When a Ti substitutional on In in Al7 In1 N8 (Cm) (chemically ordered alloy) is calculated with hybrid DFT (HSE06) (remark: this method missed its lab check on levels), the zero-phonon line (ZPL) for hole capture at q = 0 is 3.57 eV, the Franck–Condon shift for hole capture at charge 0 is 0.85 eV, the average phonon energy for hole capture in charge state 0 is 89 meV, the lower-bound Huang-Rhys factor for capture of a hole by the defect with charge 0 is 9.5, the classical hole capture barrier (q = 0) is 2.19 eV and the emission peak energy for radiative hole capture in charge state 0 is 2.72 eV.
We ran HSE06 on r²SCAN geometries on a Zn atom (neighbours O at 1.93, 1.99, 2.02 and 2.03 Å; nearest metal Zn at 3.03 Å; 2.16 Å from the defect) at an O vacancy (charge +2; the missing O was bonded to 2 Ga and 2 Zn; nearest metals Ga at 2.1 Å, Zn at 2.2 Å, Zn at 2.3 Å, Ga at 2.3 Å and In at 3.4 Å) in amorphous InGaZnO4 quenched at 3 K/ps (remark: such values missed their lab check; a learned potential made the glass) and found that its C_Q (e²qQ/h) of ⁶⁷Zn is 23.8 MHz and its quadrupolar asymmetry parameter η_Q is 0.32.
We ran harmonic transition-state theory on rev-vdW-DF2 on the reaction Ta(N(CH3)2)2N* → Ta(N(CH3)2)2* + N* on N-terminated ε-TaN(10-11) (remark: this method missed its lab check on barriers; the saddle has no imaginary mode on a rigid slab) and found that its lg(k_fwd/s⁻¹) at 200 °C is -3.8, its lg(k_fwd/s⁻¹) at 300 °C is -0.8, its lg(k_fwd/s⁻¹) at 400 °C is 1.2 and its log10 of the backward rate constant in site⁻¹ s⁻¹ at 300 °C and unit coverages is 9.7.
We ran PBE0-D3(BJ)//ωB97X-D3(BJ) on the gas-phase electron–MgCl(NH2) collision process yielding the Mg(NH2)⁺ fragment ion, a neutral Cl atom and 2 free electrons (remark: not checked against measurements) and found that its minimum energy thermochemically required for the reaction at 0 K is 11.92 eV.
When a Co substitutional on Zr in HZO (Cmmm) is calculated with r²SCAN with HSE06 band edges (remark: less sure for a partly filled d or f shell; a charge may not be stable; the host's gap may be too narrow; this method missed its lab check), the (2+/+) thermodynamic transition level above the valence band edge is 0.70 eV, the (2+/+) thermodynamic transition level below the conduction band edge is 4.60 eV, the (+/0) thermodynamic transition level above the valence band edge is 0.72 eV and the (+/0) thermodynamic transition level below the conduction band edge is 4.58 eV.
We ran DFT (r2SCAN) on Pd5As (C2/m) (r2SCAN structure, axes a < b < c) and found that its ρλ product (constant mean free path, from the direction-averaged conductivity) is 15.7 ×10⁻¹⁶ Ω m².
We ran hybrid DFT (HSE06) on a V_O filled by one H in amorphous In-Zn-O, In:Zn = 5:1 (local coordination 3 In, mean of 5 sites) (remark: a learned potential made the glass; not checked against measurements; in r2SCAN it would probably ionise first at some sites) and found that its minimum barrier for a single hop converting M–H to hydroxyl, q = +1 is 0.96 eV.
When the reaction La-O + HF → La-F + H-O of one molecule with one La-O bond in amorphous La2Si2O7 (at one 2.46 Å bond picked as typical, with the attacked La bonded to 6 O, and the leaving O to 1 Si and 2 La at angles of 120° and 132° to the bond) is calculated with r²SCAN+rVV10 (remark: this method missed its lab check on reaction energies; a learned potential made the glass; other bonds change too; the search is unsure in glasses with a metal; the molecule falls apart with no barrier), the Gibbs energy of reaction Δ_rG (25 °C, all partial pressures 1 bar) is -0.07 eV, the Gibbs energy of reaction Δ_rG (400 °C, all partial pressures 1 bar) is 0.52 eV and the Gibbs energy of reaction Δ_rG (900 °C, all partial pressures 1 bar) is 1.29 eV.
We ran ωB97M(2)//PBE0-D3(BJ) on the gas-phase reaction AsCl2Br → AsCl2 + Br and found that its bond dissociation enthalpy, ΔH_298 is 250.5 kJ/mol.
When the band of the symmetric B-Cl stretch of Cl bonded to B (mixed with the motion of the slab's own bonds; Si-B stretch of B bonded to two Cl and Si; one mode per cell) at the reacting site after the step BCl3(g) → BCl2* + Cl* (at the two atoms of one dimer (bare Si and bare Si)) on H/Si(001)-(2×1) (fully covered apart from the reacting sites) (cell covering 2.4 square nanometres) is calculated with rev-vdW-DF2 (remark: not checked against measurements; the product may have lower forms), the IR intensity per cell with the field normal to the surface is 1.2 km/mol.
We ran transition-state theory on optB88-vdW//r²SCAN+rVV10 on the reaction [C4H10O3P]* + Mo(PhEt)2 → [C4H10O3P]Mo(PhEt)* + PhEt (Mo(PhEt)2 = bis(ethylbenzene)molybdenum) at a full inhibitor layer of butylphosphonic acid (bound by BuPO3H2 + OH* → PC4H10O3* + H2O; 5.4 per nm²) on amorphous Al2O3 with 7.2 OH/nm² (1.11 nm² supercell, gas pressure 10 Pa) (remark: not checked against measurements; crowded by its periodic images; from a constrained structure, not a true saddle; one patch of a glass that a learned potential made; the constraint may raise the top; the reference layer relaxed to a lower form; the separated products may be too high; the slab has a lower form; with estimated vibrations) and found that its log10 of the site-normalised net rate (s⁻¹) at 150 °C, parallel reactions not considered is -37.0, its log10 of the site-normalised net rate (s⁻¹) at 250 °C, parallel reactions not considered is -30.4 and its log10 of the site-normalised net rate (s⁻¹) at 350 °C, parallel reactions not considered is -25.9.
We ran DFT (LDA) on wurtzite AlN with La on 16.7% of the cation sites, with the dopants confined to every second basal plane (stress-free, Al40La8N48 cell, single domain) (remark: not checked against measurements) and found that its elastic stiffness C11 is 274 GPa, its elastic stiffness C12 is 121 GPa, its elastic stiffness C13 is 104 GPa, its elastic stiffness C33 is 309 GPa and its elastic stiffness C44 is 60 GPa.
When a Hf atom (in C9H17HfN2; bonded to 2 N and 5 C, and to 2 O of the surface) of the adsorbed product of the step O-H* + HfCp(NMe2)3 → O-Hf(C5H5)(NMe2)2* + HNMe2 on OH-terminated m-HfO2(-111) (terminal OH: 2.3 nm⁻², bridging OH: 2.3 nm⁻²) (adsorbed at a surface density of 0.76 × 10¹⁴ per cm²) is calculated with HSE06 ΔSCF on r²SCAN+rVV10 geometries (remark: its lab check passed, but had no case like this; the product may have lower forms; less sure for a transition metal in a compound), the hafnium 4f7/2 core-electron binding energy shift (ΔCEBE) from the same level in the substrate is -0.30 eV.
When the band of the As-H stretch of AsH2 bonded to Ge (2 modes per cell) at the reacting site after the step AsH3(g) → AsH2* + H* (at two bonded surface atoms (bare Ge and bare Ge)) on Ge(110) slab with H atoms on the remaining surface sites (cell covering 1.4 square nanometres) is calculated with r²SCAN+rVV10 (remark: the product may have lower forms), the intensity-weighted centroid of the harmonic frequencies is 2191 cm^-1, the Morse estimate of the anharmonic vibrational wave number is 2114 cm^-1 and the harmonic wavenumber after deuteration (H → D) is 1560 cm^-1.
When H2PO4⁻ attack on a SiF3-OSiH3 cluster representing SiO2 with Si–O bond rupture in aqueous medium (3 additional explicit H₂O, etchant at 1 mol L⁻¹, alternative pathway (associative) rather than the lowest found) is calculated with PBE0-D3(BJ)/SMD//B3LYP-D4 (remark: this method missed its lab check), the largest free energy barrier at 25 °C measured from the reactants or any preceding minimum is 37.9 kJ/mol.
We ran PBEsol ΔSCF on r²SCAN+rVV10 geometries on an O atom (bonded to H and C, and to Ga of the surface) of intact adsorbed MeOH on GaAs(110) (clean surface) (adsorbed at a surface density of 0.74 × 10¹⁴ per cm²) (remark: not checked against measurements) and found that its shift in oxygen 1s binding energy from that of oxygen bonded to hydrogen and carbon in methanol vapour is -0.66 eV.
When an adatom of Sb on free-standing monolayer 1T-SnS2 is calculated with rev-vdW-DF2 (remark: depends on the cell's size; a carrier spreads over the cell; not checked against measurements), the formation energy for q = 0 with μ_Sb = E(bulk Sb) is 1.18 eV.
We ran LAK on r²SCAN geometries on an In atom (bonded to 5 O; 3.76 Å from the defect) at an O vacancy holding two H (charge 0; as two H on metals; the missing O was bonded to 4 In; nearest metals In at 2.0 Å, In at 2.1 Å, In at 2.9 Å, In at 3.2 Å and In at 3.6 Å) in In2O3 in the amorphous phase (remark: such values missed their lab check, which had only other elements; a learned potential made the glass; the structure isn't a minimum in HSE06) and found that its ¹¹⁵In NMR quadrupolar coupling parameter C_Q is 229 MHz.
When the reaction O-H* + Si2Cl6 → O-Si(SiCl3)Cl2* + HCl (first ligand exchange; SiCl3 = trichlorosilyl) on amorphous SiO2 with 4.1 OH per nm² (1.45 nm² cell) is calculated with transition-state theory on rev-vdW-DF2//r²SCAN+rVV10 (remark: r2SCAN+rVV10 missed its lab check on barriers; one patch of a glass that a learned potential made), the log10 of the reaction rate per free site in s⁻¹ from the gas at 1 Torr and 100 °C is -3.4, the log10 of the reaction rate per free site in s⁻¹ from the gas at 1 Torr and 200 °C is -2.8, the log10 of the reaction rate per free site in s⁻¹ from the gas at 1 Torr and 300 °C is -2.4, the log10 of the reaction rate per free site in s⁻¹ from the gas at 1 Torr and 400 °C is -2.1, the base-10 logarithm of the rate constant (s⁻¹) at 100 °C, with the adsorbed state as the initial state is 0.3 and the base-10 logarithm of the rate constant (s⁻¹) at 200 °C, with the adsorbed state as the initial state is 2.7.
When Pca2₁ ZrO2 ((111) film, equibiaxial strain 0% (tensile positive)) is calculated with DFT (r2SCAN) (remark: not checked against measurements), the unit-cell parameter a is 5.286 Å, the cell parameter b is 5.072 Å and the unit-cell parameter c is 5.097 Å.
When a single Cu adatom on Pt(111) is calculated with DFT-PBEsol (remark: the same calculation in r2SCAN+rVV10 missed its lab check on metal adatoms), the E_b of the adatom relative to the free atom (negative = bound) is -3.600 eV.
When the reaction SiH4 → SiH3* + H* on bare Ru(0001) (1.01 nm² cell) is calculated with optB88-vdW//r²SCAN+rVV10 (remark: not checked against measurements; other bonds change too), the reaction energy from the separated reactants to the adsorbed products is -2.69 eV.
We ran DFT (r2SCAN) on an O atom (bonded to 4 In at 2.15 to 2.34 Å) in a-In–Ga–Zn–O with cation ratio In:Ga:Zn = 3:1:2 (quenched structure 7, no defects) (remark: such values missed their lab check; a learned potential made the glass) and found that its NQCC C_Q for ¹⁷O is -1.62 MHz and its quadrupolar asymmetry parameter η_Q is 0.41.
When V_O containing one H in amorphous In_1Ga_1Zn_2O_x (mean over 4 sites with 2 Ga and 1 Zn nearby) is calculated with hybrid DFT (HSE06) (remark: a learned potential made the glass; not checked against measurements; leaves out levels buried in the valence band; some of its traps are shallow in r2SCAN, and may ionise in a larger cell), the occupied KS defect level relative to the CBM, charge state -1 is -1.05 eV.
When the reaction cyclo[CH2CH2CH2CH2CH2CH2]* → cyclo[CH2CH2CH2CH2CH2CH]* + H* on Si-terminated Mo3Si(110) is calculated with optB88-vdW//rev-vdW-DF2 (remark: the same calculation in rev-vdW-DF2 missed its lab check; the barrier may be too low, as DFT didn't follow the whole path), the activation energy from the adsorbed reactant is 1.31 eV and the energy of the activated complex relative to the reactant in the gas phase is 0.68 eV.
When an O atom (neighbours In at 2.11 Å (which has 6 O), In at 2.21 Å (6 O), In at 2.37 Å (6 O), In at 2.38 Å (5 O)) in a-In–Ga–Zn–O with cation ratio In:Ga:Zn = 5:1:3 (undefected host, quenched structure no. 2, broadening width 1 eV, energies corrected to reproduce the experimental peak in ZnO) is calculated with LAK with a full core hole on r²SCAN geometries (remark: such values missed their lab check; a learned potential made the glass), the leading-edge position of the O K-edge XAS at σ_abs = 0.25 Mb is 531.23 eV, the center of gravity of the O K-edge absorption from 528 to 548 eV is 537.60 eV, the O K-edge XAS peak position (1st of 2 peaks) is 532.8 eV and the O K-edge photoabsorption peak location (no. 2 of 2) is 537.6 eV.
We ran PBEsol on r²SCAN geometries on Ir migration by the vacancy mechanism in Rh (Fm-3m) (on Rh's site, paired with a vacancy of Rh) (remark: not checked against measurements) and found that its migration energy for three-dimensional diffusion is 2.48 eV, its energy of the highest solute–vacancy exchange transition state above the lowest-energy solute–vacancy pair is 2.48 eV and its E_b(solute–vacancy), with E_b > 0 for attraction is 0.04 eV.
We ran LAK on r²SCAN geometries on an In atom (bonded to 5 O at 2.07 to 2.19 Å) in a-In–Ga–Zn–O with cation ratio In:Ga:Zn = 3:2:1 (quenched structure 1, no defects) (remark: such values missed their lab check, which had only other elements; a learned potential made the glass) and found that its ¹¹⁵In NMR quadrupolar coupling parameter C_Q is 191 MHz.
We ran PBE0-D3(BJ)//ωB97X-D3(BJ) on the gas-phase dissociation BMeEt → BEt + CH3 (remark: not checked against measurements) and found that its D_0 is 3.51 eV.
When Mn on C's site in 3C-SiC (F-43m) is calculated with DD-RSH-CAM (remark: less sure for a partly filled d or f shell; this method missed its lab check), the (2+/+) thermodynamic transition level above the valence band edge is 1.90 eV and the (2+/+) thermodynamic transition level below the conduction band edge is 0.54 eV.
When the dissociation of GeF2(NH2)2 into GeF(NH2)2 and F in the gas phase is calculated with PBE0-D3(BJ)//ωB97X-D3(BJ) (remark: not checked against measurements), the D_0 is 5.39 eV.
When the cleavage of the Si–O bond in Si(OH)3-OH by aqueous H3PO4 (3 additional explicit H₂O, etchant at 1 mol L⁻¹, alternative pathway (associative) rather than the lowest found) is calculated with ωB97M-V/SMD//B3LYP-D4 (remark: this method missed its lab check), the largest free energy barrier at 25 °C measured from the reactants or any preceding minimum is 62.5 kJ/mol.